Simulation summary

RPBE//rev-vdW-DF2 run on decomposition of surface-bound Ru(CH2C(CH)CH2) to adsorbed Ru and adsorbed CH2C(CH)CH2 on ruthenium (0001) finished: activation barrier from the adsorbed reactant = 0.73 eV
optB88-vdW//rev-vdW-DF2 run on dissociation of adsorbed CH2N into HCN* and H* on Si-terminated t-MoSi2(112) (tetragonal) (remark: the same calculation in rev-vdW-DF2 missed its lab check; the barrier may be too low, as DFT didn't follow the whole path) finished: activation barrier from the adsorbed reactant = 1.32 eV
rev-vdW-DF2 run on reaction Mo(N(CH3)2)4* → Mo(CH3NCH2)(N(CH3)2)3* + H* on Mo(321) (remark: this method missed its lab check; the barrier may be far too high, as the path may not begin at the reactant's lowest pose) finished: activation barrier from the adsorbed reactant = 0.48 eV, energy of the transition state relative to the gas-phase reactant = -3.83 eV
r2SCAN+rVV10//rev-vdW-DF2 run on surface reaction CH3CHCH* → CH2CHCH* + H* on the Si-terminated IrSi(011) surface (axes b < a < c) (remark: the same calculation in rev-vdW-DF2 missed its lab check) finished: activation barrier from the adsorbed reactant = 1.05 eV
r2SCAN+rVV10//rev-vdW-DF2 run on reaction cyclo[CH2CH2CH2CH2CH]* → cyclo[CH2CH2CH2CHCH]* + H* on N-terminated ε-TaN(10-11) (remark: the same calculation in rev-vdW-DF2 missed its lab check) finished: activation barrier from the adsorbed reactant = 0.40 eV
optB88-vdW//rev-vdW-DF2 run on *SiCl3I → *SiCl2I + *Cl on NiSi2(111) (Si-terminated) (remark: the same calculation in rev-vdW-DF2 missed its lab check) finished: activation barrier from the adsorbed reactant = 0.91 eV, energy of the transition state relative to the gas-phase reactant = 0.29 eV
RPBE//rev-vdW-DF2 run on reaction CH3N(CH)CH2(a) → CH3N(C)CH2(a) + H(a) on δ-Ni2Si(100), Ni termination, b < a < c axis convention finished: activation barrier from the adsorbed reactant = 1.15 eV
RPBE//rev-vdW-DF2 run on *SiF2I → *SiFI + *F on CoSi2(111) (Si-terminated) finished: activation barrier from the adsorbed reactant = 0.53 eV
rev-vdW-DF2 run on CH3CH(CH3)OH* → CH3C(CH3)OH* + H* on Rh(111) precovered with 9.9 CO/nm², A = 1.01 nm² (remark: this method missed its lab check on clean surfaces' barriers; the barrier may be too low, as DFT didn't follow the whole path) finished: activation barrier from the adsorbed reactant = 0.65 eV
rev-vdW-DF2 run on reaction Ti(N(CH3)2)(NH2)* → Ti(N(CH3)2)* + NH2* on N/Ti-terminated TiN(100) (remark: this method missed its lab check; the saddle has no imaginary mode on a rigid slab) finished: activation barrier from the adsorbed reactant = 2.08 eV
rev-vdW-DF2 run on reaction CoCp(CO)2* → CoCp(CO)* + CO* on Co/Si-terminated CoSi(100) (remark: this method missed its lab check) finished: activation barrier from the adsorbed reactant = 0.24 eV, energy of the transition state relative to the gas-phase reactant = -1.98 eV
rev-vdW-DF2 run on the reaction CH3CH(CH3)OH* → CH3CH(CH3)O* + H* on Cu(111) (remark: this method missed its lab check) finished: activation barrier from the adsorbed reactant = 1.09 eV, energy of the transition state relative to the gas-phase reactant = 0.55 eV
rev-vdW-DF2 run on the reaction Al(acac)Cl2* → AlCl2* + acac* on Al/Co-terminated CoAl(110), acac: acetylacetonate (remark: this method missed its lab check) finished: activation barrier from the adsorbed reactant = 0.82 eV, energy of the transition state relative to the gas-phase reactant = -1.30 eV
optB88-vdW//rev-vdW-DF2 run on SiH2N(CH3)2* → SiHN(CH3)2* + H* on Si-terminated TiSi(210) (b < c < a) (remark: the same calculation in rev-vdW-DF2 missed its lab check) finished: activation barrier from the adsorbed reactant = 0.34 eV
RPBE//rev-vdW-DF2 run on the reaction CH2NH2* → CHNH2* + H* on Si-terminated TaSi2(10-12) finished: activation barrier from the adsorbed reactant = 1.28 eV
r2SCAN+rVV10//rev-vdW-DF2 run on reaction AlCpI2* → AlCpI* + I* on Al-terminated θ-CuAl2(001) (remark: the same calculation in rev-vdW-DF2 missed its lab check; an adsorbate has partly split) finished: activation barrier from the adsorbed reactant = 0.12 eV
optB88-vdW//rev-vdW-DF2 run on SiH3CH3* → CH3* + SiH3* on TiSi2(021) (C49, Si-term., a < c < b) (remark: the same calculation in rev-vdW-DF2 missed its lab check) finished: activation barrier from the adsorbed reactant = 1.56 eV, energy of the transition state relative to the gas-phase reactant = 1.21 eV
rev-vdW-DF2 run on MoO(H2O)N* → MoON* + H2O* on the Mo/N-terminated β-Mo2N(001) surface (remark: this method missed its lab check) finished: activation barrier from the adsorbed reactant = 0.58 eV
rev-vdW-DF2 run on the reaction SiH3OC(CF3)(CHC(CF3)(O))* → SiH2OC(CF3)(CHC(CF3)(O))* + H* on Ir(111) (remark: this method missed its lab check; the path may rise further; it probably has a faster way to split; only an estimate, as no saddle converged) finished: activation barrier from the adsorbed reactant = 0.12 eV, energy of the transition state relative to the gas-phase reactant = -0.09 eV
RPBE//rev-vdW-DF2 run on reaction Al(N(CH3)2)(Cp)* → Al(N(CH3)2)* + (Cp)* on Al-terminated RuAl(100) finished: activation barrier from the adsorbed reactant = 0.54 eV
rev-vdW-DF2 run on reaction cyclo[CH(Si)CHCHCHCH]* → (Cp)* + Si* on Ni/Si-terminated NiSi(111) (remark: this method missed its lab check) finished: activation barrier from the adsorbed reactant = 0.37 eV
rev-vdW-DF2 run on the reaction Sc(acac)2* → Sc(CH3C(O)CHC(CH2)O)(acac)* + H* on Al/Sc-terminated Al3Sc(111), acac: acetylacetonate (remark: this method missed its lab check) finished: activation barrier from the adsorbed reactant = 0.60 eV
RPBE//rev-vdW-DF2 run on the reaction CCCC* → 2 C2* on Al-terminated γ-TiAl(110) finished: activation barrier from the adsorbed reactant = 0.87 eV
optB88-vdW//rev-vdW-DF2 run on the reaction CH3OH* → CH2OH* + H* on Al/Ni-terminated NiAl(110) (remark: the same calculation in rev-vdW-DF2 missed its lab check) finished: activation barrier from the adsorbed reactant = 1.49 eV, energy of the transition state relative to the gas-phase reactant = 0.74 eV
optB88-vdW//rev-vdW-DF2 run on dissociation of adsorbed SiI2N(CH3)2 into SiIN(CH3)2* and I* on Si-terminated t-WSi2(112) (tetragonal) (remark: the same calculation in rev-vdW-DF2 missed its lab check) finished: activation barrier from the adsorbed reactant = 0.05 eV
RPBE//rev-vdW-DF2 run on CH3N(CH)CH(a) → CH3NCH(a) + CH(a), RhAl(110), Al/Rh termination finished: activation barrier from the adsorbed reactant = 1.03 eV
r2SCAN+rVV10//rev-vdW-DF2 run on CH3OH* dissociation to CH3O* + H* at the (111) surface of nickel (remark: the same calculation in rev-vdW-DF2 missed its lab check) finished: activation barrier from the adsorbed reactant = 0.88 eV, energy of the transition state relative to the gas-phase reactant = 0.13 eV
optB88-vdW//rev-vdW-DF2 run on the reaction cyclo[C(CH3)CH2CH2CHCH]* → MeCpH* + H* on Si-terminated PtSi(011) (axes b < a < c), MeCpH: 1-methylcyclopentadiene (remark: the same calculation in rev-vdW-DF2 missed its lab check) finished: activation barrier from the adsorbed reactant = 0.92 eV
optB88-vdW//rev-vdW-DF2 run on the reaction H2* → 2 H* on Si-terminated ZrSi2(021) (axes c < a < b) (remark: the same calculation in rev-vdW-DF2 missed its lab check) finished: activation barrier from the adsorbed reactant = 0.37 eV, energy of the transition state relative to the gas-phase reactant = 0.26 eV
optB88-vdW//rev-vdW-DF2 run on the reaction CH3C(CH)NH2* → CH3C(C)NH2* + H* on Co(0001) (remark: the same calculation in rev-vdW-DF2 missed its lab check) finished: activation barrier from the adsorbed reactant = 0.49 eV
optB88-vdW//rev-vdW-DF2 run on the reaction N2* → 2 N* on Si-terminated MnP-type RhSi(011) (axes b < a < c) (remark: the same calculation in rev-vdW-DF2 missed its lab check; a much lower path may exist) finished: activation barrier from the adsorbed reactant = 3.03 eV, energy of the transition state relative to the gas-phase reactant = 2.88 eV
r2SCAN+rVV10//rev-vdW-DF2 run on *SiFI → *SiI + *F on NbSi2(10-12) (Si-terminated) (remark: the same calculation in rev-vdW-DF2 missed its lab check; the surface itself rearranges) finished: activation barrier from the adsorbed reactant = 0.51 eV